According to HSE06 ΔSCF on r²SCAN+rVV10 geometries, a C atom (in a molecule with no bond to the surface; bonded to 3 H and Si; one of 3 alike) of intact adsorbed SiMe3(OH) on α-cristobalite SiO2(101) surface with 4.9 single silanol groups per nm² (0.61 nm⁻² coverage) (remark: its lab check passed, but had no case like this) has a C 1s core-level binding energy (CLBE, from the surface's pre-adsorption vacuum level, aligned to one measured peak) of 289.99 eV.
At the r²SCAN+rVV10 level, the reaction O-H* + Y(MeCp)3 → O-Y(MeCp)2* + MeCpH (first ligand exchange) on hydroxylated α-Al2O3(0001), with 15.3 bridging OH per nm² (slab area 1.37 nm² per cell) shows a ΔE_ZPE for the forward barrier from the adsorbed state of -0.17 eV, a zero-point energy of the transition state relative to that of the isolated reactants of -0.20 eV and a ΔZPVE from isolated reactants to isolated products of -0.06 eV.
At the DFT (r2SCAN) level, the all-(111) fcc Ir/rock-salt TaN/fcc Ir junction with 7 atomic planes of N-terminated TaN (bottom-up layer order, 4:3:4 surface meshes in the common cell, largest strain 0.7%, in-plane misorientation of close-packed rows 30° between layers 1 and 2 and 30° between layers 2 and 3, crystal axes of the two leads aligned) (remark: an idealized interface; a layer is distorted or partly rebuilt) shows an interlayer distance from the underlying Ir to the TaN of 2.78 angstrom, a shortest interfacial Ir-N distance, bottom Ir to TaN of 3.22 angstrom and a shortest interfacial Ir-Ta distance, bottom Ir to TaN of 2.70 angstrom.
At the r²SCAN on HSE06 geometries level, a Si atom occupying an Y lattice site paired with a vacancy on the O sublattice in cubic Y2O3 [Ia-3, cubic] (charge +2, spin 1/2, on the Y site with 6 O at a mean 2.28 Å, about C1 symmetry, nucleus: Y with 5 O at 2.20 to 2.51 Å, 4.01 Å from the atom with the most spin) shows a N↑ − N↓ in the atom's Voronoi cell of 0.187 electrons.
At the rev-vdW-DF2//r²SCAN+rVV10 level, the etch step (*N)2SiF2 + HF(g) + HF(g) → (*N)SiF3 + *NH + HF(g) (HF breaking the Si-N back bond, with a second HF as the proton's relay; once the site has reacted with 1 HF; the site also has a dative bond to *NH2) on β-Si3N4(0001) with a NH2 coverage of 6.0 nm⁻² and a NH coverage of 6.0 nm⁻² (1.50 nm^2 surface supercell) (remark: not checked against measurements; other bonds change too) shows an E_rxn at the best site found, isolated reactants to isolated products of -1.46 eV.
According to optB86b-vdW on r²SCAN geometries, vacancy-mediated Ni diffusion in OsAl [Pm-3m, cubic] (on the Os sublattice, in a pair with one Os vacancy) (remark: not checked against measurements; an upper bound; activation energies built on it missed their lab check) has a migration energy for three-dimensional diffusion of 2.94 eV and a highest transition-state energy among the impurity hops, referenced to the ground-state impurity–vacancy complex of 2.18 eV.
At the HSE06-D3(BJ)//r²SCAN+rVV10 level, the reaction Ba* + 2 F* + C2H6(g) → Ba vacancy + BaF(C2H5)(g) + HF(g) at a top Ba atom (originally bonded to 7 F) on BaF2 (111) surface (1.48 nm^2 surface supercell) (remark: r2SCAN+rVV10 missed its lab check on which materials etch) shows an overall reaction energy, normalized per atom removed of 8.71 eV.
According to hybrid DFT (HSE06), O-site N with added F close to the a-HfO2/a-In2O3 interface (in the amorphous In2O3, 5.5 Å away from interface 1) (remark: one site in one model; shallow levels aren't counted; includes a wider rearrangement of the stack; its depth differs with its charge) has a stable charge state at the VBM of amorphous In2O3 of 6 e and a stable charge state at the CBM of amorphous In2O3 of 4 e.
According to HSE06 on r²SCAN+rVV10 geometries, layered hexagonal (held flat) AlN with Ca on 16.7% of the cation sites and Ti on 16.7% of the cation sites (clamped to the wurtzite phase's (0001) plane at -3% biaxial strain, one quasi-random Al32Ca8Ti8N48 cell) (remark: this method missed its lab check) has a theoretical energy gap (counting any defect levels) of 1.96 eV.
At the DFT (r2SCAN) level, a Si₂Ge≡Ge• centre near the SiO2/relaxed Si0.5Ge0.5(001) interface (0.5 Å into the Si0.5Ge0.5 from interface 2, total charge 0, reaction: Ge-H + H′2 → Ge-H′ + HH′) (remark: one path at one site in one model; only H's modes are counted; the same calculation in HSE06 missed its lab check) shows a change in forward barrier height due to zero-point energy, for hydrogen of -0.022 eV, a ΔE_ZPE‡ (forward, D) of -0.016 eV, a ZPE(transition state) − ZPE(final state) for hydrogen of -0.021 eV, a zero-point shift of the backward barrier, ²H of -0.015 eV, a ΔE_ZPE (reaction, H) of -0.002 eV and a zero-point vibrational energy (ZPVE) correction to the energy of reaction, deuterium case of -0.001 eV.
At the PBEsol ΔSCF on r²SCAN+rVV10 geometries level, a Si atom (bonded to 3 Cl and Si) of intact adsorbed Si2Cl6 on bare monoclinic-phase HfO2 (001) substrate (0.95 nm⁻² coverage) (remark: its lab check passed, but had no case like this; the surface is metastable, as it has a lower form; at best metastable, as a reacted form is lower) shows a Si 2p3/2 core-level binding energy (CLBE, from the surface's pre-adsorption vacuum level, aligned to one measured peak) of 107.37 eV.
According to LAK on r²SCAN geometries, an O atom (bonded to 3 Ga at 1.82 to 1.99 Å) in non-crystalline Ga-Zn oxide of metal composition Ga:Zn = 2:1 (quenched, defect-free, sample ID 3) (remark: such values missed their lab check; a learned potential made the glass) has a ¹⁷O C_Q of 5.07 MHz.
At the LAK on r²SCAN geometries level, a Ga atom (neighbours O at 1.86, 1.88, 1.88 and 1.90 Å; nearest metal Ga at 2.89 Å; 4.12 Å from the defect) at an O vacancy with one H 2.1 Å away (charge 0; as H on metal; the missing O was bonded to 2 Ga; the metals nearest to the vacant site are Ga at 1.2 Å, Ga at 2.2 Å, Ga at 3.2 Å, Ga at 3.5 Å and Ga at 3.5 Å) in Ga2O3 in the amorphous state (remark: not checked against measurements; a learned potential made the glass; the isotropic part lacks core polarization; this form is never the stable one in HSE06) shows a ⁶⁹Ga isotropic hyperfine coupling constant of 89.0 MHz, a principal value of A(⁶⁹Ga) with the smallest magnitude of 86.0 MHz, a ⁶⁹Ga hyperfine tensor eigenvalue of second-largest magnitude of 86.0 MHz and a principal ⁶⁹Ga HFCC (largest in magnitude) of 95.0 MHz.
At the rev-vdW-DF2 level, scission of surface-bound Rh(CH2CHCH2)(CO)2 into surface-bound Rh(CO)2 and CH2CHCH2 on Rh(111) predosed with O to 7.9 atoms/nm² (cell cross-section 1.01 nm^2) (remark: this method missed its lab check on clean surfaces' barriers; the layer rearranges into a higher form than its reference, and a lower one may exist; the search may have missed a lower arrangement of the layer; DFT didn't follow the whole path) shows an intrinsic activation energy of the surface step, from the adsorbed reactant of 1.80 eV, an apparent activation energy relative to the gas-phase reactant of -0.26 eV and a transition-state energy relative to that on the clean surface, both referenced to the gas phase of 2.48 eV.
At the optB86b-vdW on r²SCAN geometries level, a Nb atom occupying a Ni lattice site in NiAl [Pm-3m, cubic] (remark: not checked against measurements) shows a Nb impurity formation energy, referenced to bulk Nb and bulk Ni of 2.57 eV.
According to optB86b-vdW on r²SCAN geometries, a Fe atom occupying a B lattice site in TiB2 [P6/mmm, hexagonal] (element-rich limits at μi = μi(pure element) or where a vacancy formation energy reaches zero, other compounds neglected) (remark: not checked against measurements; may not be converged with the cell's size) has a defect formation energy of dissolved Fe, Ti-rich chemical potentials, bulk Fe reference of 3.12 eV and a defect formation energy of dissolved Fe, B-rich chemical potentials, bulk Fe reference of 4.77 eV.